Computed values

- dissociative electron attachment to gas-phase SnI3 yielding SnI2⁻ + I: CCSD(T)//ωB97X-D3(BJ) (remark: not checked against measurements) thermochemical threshold Eth(0 K) -0.96 eV
- surface reaction MoBr(ads) → Mo(ads) + Br(ads) on Si-terminated Mo3Si(110): r2SCAN+rVV10//rev-vdW-DF2 (remark: this method puts whole depositions too far uphill) reaction energy E_rxn, non-interacting separate adsorbates 0.94 eV
- the gas-phase dissociative electron attachment e⁻ + GaMe2(OH) → GaMe(OH)⁻ + CH3: B2GP-PLYP-D3(BJ)//ωB97X-D3(BJ) (remark: not checked against measurements) thermochemical threshold Eth(0 K) 1.83 eV
- hydroxylated monoclinic HfO2(-111) surface (2.3 terminal OH/nm², 2.3 bridging OH/nm²), surface Hf atom (bonded to 6 O, and to Cl of the adsorbate; 1.9 Å below the adsorbate-free surface's top heavy atom) beside intact adsorbed HCl, coverage = 0.76/nm2: r2SCAN ΔSCF on r2SCAN+rVV10 geometries (remark: its lab check passed, but had no case like this; at best metastable, as a reacted form is lower; less sure for a transition metal in a compound) binding energy offset of the hafnium 4f7/2 photoemission peak from the substrate's own peak 0.22 eV, ΔBE_initial(Hf 4f7/2) vs. substrate peak 0.16 eV, final-state relaxation term in BE(Hf 4f7/2) − BE(substrate Hf 4f7/2) 0.06 eV
- p(2×1)-O/Mo(110) (0.5 ML, threefold hollow), surface O atom (bonded to 3 Mo, and to In of the adsorbate; level with the adsorbate-free surface's top heavy atom) beside intact adsorbed InMe3, coverage = 0.89/nm2: r2SCAN ΔSCF on r2SCAN+rVV10 geometries (remark: its lab check passed, but had no case like this; at best metastable, as a reacted form is lower) oxygen 1s electron binding energy below the Fermi level after calibration against a single experimental peak 530.37 eV
- 4H-SiC, chromium dopant on a silicon site, 4H polytype, charge -2, spin 2, on the quasi-cubic site of Si, about C3v symmetry, nucleus: Cr with 4 C at 2.05 to 2.07 Å, part of the defect and with the most spin: r2SCAN on HSE06 geometries Voronoi spin population of the atom 3.236 electrons
- amorphous multicomponent oxide with In, Ga and Zn cations in a mole ratio of 5:1:3, In atom (bonded to 5 O at 2.10 to 2.15 Å), quenched, defect-free, sample ID 1: LAK on r2SCAN geometries (remark: such values missed their lab check, which had only other elements; a learned potential made the glass) indium-115 quadrupolar coupling C_Q -148 MHz
- amorphous multicomponent oxide with In, Ga and Zn cations in a mole ratio of 1:1:4, O atom (neighbours Zn at 2.01 Å (which has 4 O), Zn at 2.03 Å (4 O), Zn at 2.03 Å (4 O), Zn at 2.04 Å (4 O); 1.97 Å from the defect) at an O vacancy (charge +1; the missing O was bonded to 4 Zn; nearest metals Zn at 1.8 Å, Zn at 1.9 Å, Zn at 2.0 Å, Zn at 3.0 Å and Zn at 3.3 Å): LAK on r2SCAN geometries (remark: a learned potential made the glass; it may ionize in a larger cell; this form is never the stable one in HSE06) s-projected atomic spin population (PAW sphere) 0.006 electrons, on-site p spin magnetisation within the PAW radius 0.027 electrons
- free-standing wurtzite (P6_3mc) AlN(0001) slab with 10 cation layers, 2×2 surface unit cell, area 33 Å², 3 F⁻ added to the positively charged face and an equal number of H⁺ to the negatively charged face: LDA on r2SCAN+rVV10 geometries (remark: not checked against measurements; sensitive to the arrangement of H) vacuum level offset ΔE_vac (positive polar face minus negative polar face) 6.38 eV
- β-Si3N4(0001) with F and NH coverages of 6.0 and 6.0 nm⁻², respectively, ligand transfer F* + Sn(acac)2 → acac* + SnF(acac), which hands acac to a top Si atom (originally bonded to 3 N and 1 F), 1.50 nm² slab cell: transition-state theory on rev-vdW-DF2//r2SCAN+rVV10 (remark: r2SCAN+rVV10 missed its lab check on barriers; a lower path may exist) log10 of the kinetic constant in s⁻¹ for the adsorbed molecule passing over the barrier at 150 °C -10.9, log10 of the kinetic constant in s⁻¹ for the adsorbed molecule passing over the barrier at 250 °C -6.3, log10 of the kinetic constant in s⁻¹ for the adsorbed molecule passing over the barrier at 350 °C -3.2
- Rh (No. 225), N interstitial at the (111) coherent twin boundary: RPBE on r2SCAN geometries (remark: not checked against measurements) segregation energy at the lowest-energy site in the fault (negative = bound) 0.053 eV, ΔE_seg (most favorable site near the fault, negative = segregation favored) 0.010 eV
- gaseous SnCl4(NCMe)⁻, doublet, in loosely held pieces, anion of: (acetonitrile)tetrachlorotin: ωB97X-D3(BJ) Sn partial atomic charge (Hirshfeld) 0.36 e, algebraically smallest Hirshfeld charge of an individual chlorine atom -0.35 e, maximum Hirshfeld atomic charge q_max(Cl) -0.28 e, Hirshfeld spin population on the Sn atom 0.42, min. Hirshfeld spin on one Cl atom 0.07, highest Hirshfeld spin population among the chlorine atoms 0.23